Calculated properties

formula & symmetry & case & theory & mean density of states in a window of roughly ±0.2 eV centred on E$_{F}$ [states/eV per atom] \\
\hline
TiPtAu (110) surface & I4mm & 11.8 Å thick film & PBEsol & 0.556 \\